* gas-phase dissociative ionization e⁻ + PhSH → C6H5S⁺ (SMILES [S]c1ccccc1) + H + 2 e⁻, parent molecule: benzenethiol: B2GP-PLYP-D3(BJ)//ωB97X-D3(BJ) (remark: not checked against measurements; a ground state's spin is unsure) thermochemical threshold energy at 0 K 11.67 eV
* CH3NH2* on Si-terminated TiSi(210) (cell axes b < c < a): rev-vdW-DF2 zero-point energy change on adsorption 0.08 eV, net Bader charge on the adsorbate 0.03 e, work function change on adsorption (one adsorbate per 0.97 nm²) -0.88 eV, highest harmonic wavenumber of the adsorbate 3416 cm-1
* amorphous HfO2 with 6.7 OH per nm², reaction MoO2Cl2 → MoO2Cl* + Cl* at a full inhibitor layer of butanethiol (bound by BuSH + OH* → C4H9S* + H2O; 3.3 per nm²), 1.19 nm² cell, gas at 10 Pa: transition-state theory on rev-vdW-DF2//r²SCAN+rVV10 (remark: not checked against measurements; from a constrained structure, not a true saddle; one patch of a glass that a learned potential made; the product can fall back, so it assumes a further step that takes 1 s; with estimated vibrations) log10 of the net rate per site in s⁻¹, ignoring competing reactions (250 °C) -9.7, log10 of the net rate per site in s⁻¹, ignoring competing reactions (400 °C) -10.6, log10 of the net rate per site in s⁻¹, ignoring competing reactions (550 °C) -11.1
* Si(100)-(2×1), with one F on each dimer atom, etch step F2(g) → F (on a further Si and a further Si) + F (on the site's neighbour Si), with the surface's Si-Si parted (the first reaction of F2 near the Si-Si back bond of (*Si)2(*SiF)SiF; biaxially strained by +2%), 1.23 nm² cell: HSE06-D3(BJ)//r²SCAN+rVV10 (remark: not checked against measurements) reaction energy (from the separated reactants to the product) -5.71 eV